clean Al(111) surface after addition of 14.5 H/nm², recoil ejection of AlH from the surface, T = 0 K, supercell area 0.83 nm², outward normal recoil of the whole AlH species, with its Al atom 1.58 Å deeper than the topmost atom and 3 Al–H bonds to the surface / r²SCAN / mean Al–H anchoring bond length, pre-kick 1.65 Å / Al-H bond length within the group before the kick 1.58 Å / total QTAIM charge of the group prior to recoil 1.49 e / Bader charge on the kicked Al atom before the kick 2.18 e / average net atomic charge (Bader) per H atom bonded to it before the recoil is applied -0.80 e